Simulation summary

With r2SCAN+rVV10, we obtain for a freestanding ZrO₂ membrane with (101) faces and 8 cation layers, derived from the polar oIII polymorph (Pca2_1) (peroxide-type oxygen adsorption on both sides, 1 O per side per 37 Å² cell, polar c-axis) (remark: not checked against measurements; it may have no barrier to the lower form; only metastable) a mean bond length of O bound to 2 cations (at the polarization's positive face) of 2.01 Å, a mean Bader charge of O bound to 2 cations (at the polarization's positive face) of -1.26 e, a mean bond length of O bound to 3 cations (at the polarization's positive face) of 2.13 Å, a mean Bader charge of O bound to 3 cations (at the polarization's positive face) of -1.33 e, a mean bond length of peroxide O bound to 2 cations (at the polarization's positive face) of 2.26 Å and a mean Bader charge of peroxide O bound to 2 cations (at the polarization's positive face) of -0.70 e.